Calculated properties

| crystal | space group | method | remark | ratio of the two largest principal plasma energies (smaller/larger) |
|---|---|---|---|---|
| intermetallic YMgGa | No. 189 | r2SCAN | only rough, in a semimetal | 0.57 |